First-principles data

Formula & Symmetry & System & Functional & Result & measured \\
\hline
RbBrF$_{2}$ & R-3m & (0001) biaxial strain, ε = -1.5% & r2SCAN+D3(BJ) & lowest optical phonon at the zone centre (negative if imaginary) 72.00 cm⁻¹; mean electronic relative permittivity 2.142; long-wavelength refractive index (mean over directions) 1.464; birefringence (extraordinary less ordinary index) 0.206 & - \\
V$_{5}$RuGe$_{2}$ & P-4m2 & - & DFT-PBEsol & lowest optical phonon at the zone centre (negative if imaginary) 149.2 cm⁻¹; resistivity from phonons at 300 K (in the basal plane) 63.54 μΩ cm; resistivity from phonons at 300 K (along c) 51.62 μΩ cm; electron-phonon coupling constant λ 0.439; electrons' mean free path at 300 K 3.102 nm & - \\
Mn2Fe3 & Fmmm & at 12 GPa & MEAM (force field) & lowest optical phonon at the zone centre (negative if imaginary) 64.58 cm⁻¹ & - \\
Y$_{6}$Zn$_{4}$InGa & C2/m & - & PET-OMAD-S (machine-learned potential) & lowest optical phonon at the zone centre (negative if imaginary) 64.34 cm⁻¹ & - \\
wurtzite CdSe & - & (10-10) biaxial strain, ε = +0.5% & DFT-PBEsol & lowest optical phonon at the zone centre (negative if imaginary) 31.47 cm⁻¹; mean lattice thermal conductivity at 300 K 7.501 W/(m K); lattice thermal conductivity across the c axis at 300 K 7.247 W/(m K); lattice thermal conductivity along the c axis at 300 K 8.009 W/(m K); mean lattice thermal conductivity at 300 K with a single isotope of each element 7.682 W/(m K) & CdSe (hexagonal, P63mc): thermal conductivity 6.9 W/(m K) (single crystal, along c, undoped); unstrained CdSe (hexagonal, point group 6mm, P63mc): thermal conductivity 6.2 W/(m K) (single crystal, in the basal plane, 293 K); unstrained CdSe (wurtzite, P63mc): thermal conductivity 6.2 W/(m K) (single crystal) \\
KBeAs & P-6m2 & - & MACE-MPA-0 (machine-learned potential) & lowest optical phonon at the zone centre (negative if imaginary) 99.94 cm⁻¹ & - \\
Pt$_{3}$Au$_{2}$Cu & P-3m1 & -1% axial strain in the [1-100] direction & DFT-PBEsol & lowest optical phonon at the zone centre (negative if imaginary) 29.37 cm⁻¹ & - \\
Rb$_{2}$AgNbO$_{4}$ & I-42m & - & DFT-HSE06 & lowest optical phonon at the zone centre (negative if imaginary) 28.81 cm⁻¹ & - \\
TaMo$_{2}$ & Cmcm & - & EAM (force field) & lowest optical phonon at the zone centre (negative if imaginary) 101.2 cm⁻¹ & - \\
ordered TaAs$_{0.5}$P$_{0.5}$ & R3m & - & MACE-MPA-0 (machine-learned potential) & lowest optical phonon at the zone centre (negative if imaginary) 88.23 cm⁻¹ & - \\
Al$_{5}$P$_{2}$As$_{2}$Sb & R3m & at 3 GPa & MACE-MPA-0 (machine-learned potential) & lowest optical phonon at the zone centre (negative if imaginary) 46.90 cm⁻¹ & - \\
W$_{2}$RuNi & Pmm2 & -1% axial strain in the [001] direction & DFT-r2SCAN & lowest optical phonon at the zone centre (negative if imaginary) 68.40 cm⁻¹ & - \\
SrLi2Al3 & P6/mmm & - & PET-MAD-S 1.6 (machine-learned potential) & lowest optical phonon at the zone centre (negative if imaginary) 105.5 cm⁻¹ & - \\
Cd$_{4}$Hg$_{2}$STe$_{5}$ & P3m1 & - & DFT-r2SCAN & lowest optical phonon at the zone centre (negative if imaginary) 13.44 cm⁻¹ & - \\
MgScInZn & Pmmm & - & DFT-PBEsol & lowest optical phonon at the zone centre (negative if imaginary) 93.25 cm⁻¹ & - \\
cubic LuH$_{2}$ & - & +4.5% [001]/[110] shear strain & HISS & lowest optical phonon at the zone centre (negative if imaginary) 947.1 cm⁻¹ & - \\